{"formula": "rhombohedral RbAu₃Si", "sg": "#160", "xc": "PBEsol", "remark": "without LO-TO splitting", "highest phonon wavenumber at q = 0 (without LO–TO splitting) [cm-1]": 312}
{"formula": "triclinic Zn₄Si₃GeN₈", "sg": "#1", "case": "under 1.5 GPa", "xc": "r²SCAN", "a-axis length [Å]": 5.050, "lattice parameter b [Å]": 5.273, "cell length c [Å]": 6.282, "volumetric mass density [g/cm³]": 5.265, "mean nearest-neighbour (NN) spacing [Å]": 1.817, "distance from silicon to the closest atom in its first coordination shell [Å]": 1.735}
{"formula": "rhombohedral Al₅P₃Sb₂", "sg": "#160", "case": "-1.5% biaxial strain parallel to (101̄0)", "xc": "PBEsol", "energy difference ΔE with respect to the unstrained lattice [meV atom⁻¹]": 4.620, "average in-plane normal stress (+ tensile, − compressive) [GPa]": -2.000}
{"formula": "tetragonal AlHfPd₂", "sg": "#123", "xc": "PBEsol", "remark": "doubtful", "room-temperature resistivity [micro-ohm cm]": 17}
{"formula": "trigonal RbGeAs", "sg": "#156", "xc": "PBEsol", "remark": "doubtful: the gap is so narrow that the bands may be inverted", "me* [m_0]": 0.69}
{"formula": "rhombohedral ScBiS₃", "sg": "#161", "case": "+0.8% strain applied along the [11̄00] axis", "xc": "PET-OMAD-S (machine-learned potential)", "energy difference ΔE with respect to the unstrained lattice [meV atom⁻¹]": 0.244, "σ_uniaxial (tensile > 0) [GPa]": 0.452}
{"formula": "MgZrRuAg", "sg": "P4mm", "xc": "PBEsol", "remark": "without LO-TO splitting", "highest phonon wavenumber at q = 0 (without LO–TO splitting) [cm-1]": 286}
{"formula": "α-GeTe", "sg": "#160", "case": "+0.5% strain applied along the [11̄00] axis", "xc": "MN12-SX", "theoretical Eg^dir [eV]": 1.705}
{"formula": "hexagonal KTlSi", "sg": "#187", "xc": "PET-MAD-S 1.6 (machine-learned potential)", "wavenumber of the lowest-lying optical phonon at the Brillouin zone centre (negative if imaginary) [cm-1]": 27.40}
{"formula": "BaSrF4", "sg": "P4/mmm", "case": "1 + 1 superlattice", "xc": "revM06", "theoretical band gap Eg [eV]": 10.1}
{"formula": "cubic TaFeCoPb", "sg": "#216", "xc": "HSE06", "elastic constant C44 [GPa]": 86.32, "maximum site-projected spin moment [μ_B]": 2.290, "Poisson's ratio (Hill)": 0.263, "speed of sound (longitudinal, polycrystalline) [km/s]": 3.945, "polycrystalline shear wave velocity [km/s]": 2.237, "θD from elastic constants [K]": 296.8}
{"formula": "tetragonal Sc₄TiNbIn₆", "sg": "#139", "xc": "HSE06", "remark": "doubtful", "net magnetic moment μ [μB/atom]": 0.2}
{"formula": "trigonal SnSc₄S₇", "sg": "#164", "xc": "r2SCAN+rVV10", "volumetric mass density [g/cm³]": 3.315, "mean nearest-neighbour (NN) spacing [Å]": 2.576, "a-axis length [Å]": 3.763, "cell length c [Å]": 21.36, "average first-shell bond length around the S site [Å]": 2.661}
{"formula": "Cs2Rb3H5", "sg": "C2/m", "xc": "PBEsol", "theoretical Eg^dir [eV]": 2.505}
{"formula": "Ti4MoAl3", "sg": "I4/mmm", "xc": "PET-OMat-S (machine-learned potential)", "ΔHf [eV per atom]": -0.4}
{"formula": "V6SnGe", "sg": "Pm-3", "xc": "AM05", "ΔHf [eV per atom]": -0.2}